Calculated properties

Formula & Space group & Case & Method & Remark & Result \\
\hline
Ge–S bond oxidation in GeH$_2$(OH)-SGeH$_3$ (GeS$_2$ cluster model) by aqueous H$_2$O$_2$ & - & 3 further explicit waters, etchant at 1 mol/L, multistep oxidation & ωB97M-V/SMD//B3LYP-D4 & this method missed its lab check; probably too high, as this functional overestimates saddles with a long O-O bond & electronic energy of the first transition state relative to the separated reactants (S-O forms and O-O breaks) 106.7 kJ/mol \\
hafnium zirconate & Pc & defect pair of Ga incorporated on the Hf sublattice and W incorporated on the Hf sublattice (GaHf–WHf), polar orthorhombic phase, Hf and Zr in alternate (001) planes, charge -1, spin 1, about C1 symmetry, nucleus: Zr with 7 O at 2.02 to 2.31 Å, 3.41 Å from the atom with the most spin & HSE06 & not checked against measurements & ⁹¹Zr nuclear quadrupole coupling constant (NQCC) -25.4 MHz; nuclear quadrupole coupling asymmetry η 0.78 \\
amorphous phase of HfSiO$_4$ & - & reaction Hf-O + HBr → Hf-Br + H-O of one molecule with one Hf-O bond, lowest found in a search over such bonds & r2SCAN on r2SCAN+rVV10 geometries & the same calculation in r2SCAN+rVV10 missed its lab check on reaction energies; a learned potential made the glass; the search is unsure in glasses with a metal; the attacked bond doesn't fully break & ΔE$_{rxn}$ (vs. free molecule + empty glass, negative = favourable) -0.98 eV \\
monoclinic zirconium oxide & - & defect pair of La incorporated on the Zr sublattice and Nb incorporated on the Zr sublattice (LaZr–NbZr), charge -1, spin 1/2, about C1 symmetry, nucleus: O with 1 Nb at 1.98 Å, 1 Zr at 2.01 Å and 1 La at 2.27 Å, 1.98 Å from the atom with the most spin & DD-PBE0 on HSE06 geometries & - & a$_{iso}$(¹⁷O) 2.05 MHz; ¹⁷O anisotropic HFCC A$_{aniso}$ (A∥ = A$_{iso}$ + 2A_aniso) -1.80 MHz; ¹⁷O NQCC 2.15 MHz; Voronoi atomic spin population ρ 0.011 electrons \\
a-InGaZnO (In:Ga:Zn = 1:3:2) & - & Ga atom (bonded to 4 O; 2.80 Å from the defect) at interstitial H (charge -1; as H on metal; nearest metals Zn at 1.8 Å, In at 2.0 Å, Zn at 2.6 Å, Ga at 2.8 Å and Ga at 2.9 Å) & LAK on r2SCAN geometries & such values missed their lab check; a learned potential made the glass; usually not the lowest form at this charge & C_Q (e²qQ/h) of ⁷¹Ga 6.0 MHz \\
MgCl2(10-14) & - & ligand transfer Cl* + Sn(acac)2 → acac* + SnCl(acac), which hands acac to a top Mg atom (originally bonded to 5 Cl), 1.56 nm² cell & rev-vdW-DF2//r2SCAN+rVV10 & r2SCAN+rVV10 missed its lab check on barriers; a lower path may exist; a more strongly bound state lies off this path & overall energy barrier, desorption included (largest energy rise from any state to any later state) 0.99 eV \\
tetragonal P4mm PbTiO$_3$(001) ferroelectric capacitor with Rh(001) electrodes under short-circuit boundary conditions & - & 16 cation planes thick, ending in TiO2 below and PbO above, fcc Rh strained to fit the film, abrupt single-domain model, polarized away from the top interface, planes counted from the interface that the polarization points away from & r2SCAN+rVV10 & not checked against measurements & out-of-plane polar displacement of cations relative to anions in cation layer 7 0.29 angstrom; out-of-plane polar displacement of cations relative to anions in cation layer 8 0.24 angstrom; out-of-plane polar displacement of cations relative to anions in cation layer 9 0.30 angstrom; out-of-plane polar displacement of cations relative to anions in cation layer 10 0.24 angstrom; out-of-plane polar displacement of cations relative to anions in cation layer 11 0.29 angstrom; out-of-plane polar displacement of cations relative to anions in cation layer 12 0.24 angstrom \\
corundum (aluminium oxide) & - & defect pair of La incorporated on the Al sublattice and a native O interstitial (La$_{\mathrm{Al}}$–O$_{\mathrm{i}}$), charge +2, spin 1, about C1 symmetry, nucleus: O with 3 Al at 1.88 to 2.01 Å and 1 O at 2.10 Å, with the most spin & DD-PBE0 on HSE06 geometries & - & a$_{iso}$(¹⁷O) -32.9 MHz; ¹⁷O anisotropic HFCC A$_{aniso}$ (A∥ = A$_{iso}$ + 2A_aniso) -49.0 MHz; ¹⁷O NQCC -10.2 MHz; Voronoi atomic spin population ρ 0.600 electrons \\